According to HSE06, a (010)-oriented surface of Ba₂GeNAs (space group P2₁/m, #11) (10.4 Å film) has a calculated electronic band gap of 0.69 eV. At the r2SCAN level, the (110) surface of WAs (space group I41md) (3.5 Å film) shows a calculated electronic band gap of 0.00 eV.